Task: estimate the r²SCAN result for tetragonal AlFeNi5 in #123 (remark: not the ground state; doubtful).
Answer: bulk modulus 164 GPa

Q: What does r²SCAN give for Cs2NaGaBr6 in Fm-3m?
A: The bulk modulus is 20 GPa.

Task: estimate the GGA-PBEsol result for cubic Ba2O6SeZn in #225.
Answer: bulk modulus 132 GPa

Task: estimate the HSE12s result for Ta7Co in Im-3m.
Answer: bulk modulus 204 GPa